{"compound": "Se vacancy with one H atom added, near the a-Al2O3/ML-WSe2 interface", "system": "1.6 Å into the monolayer WSe2 from interface 1", "method": "TASK", "remark": "one site in one model; shallow levels aren't counted; the passivant doesn't stay bonded at the defect; includes a wider rearrangement of the stack; the defect moves or rebonds away from this site; its depth differs with its charge", "stable defect charge at E_F = E_V of 1L-WSe2 [e]": 1, "stable charge state with the Fermi level at the conduction band minimum of monolayer WSe2 [e]": -1}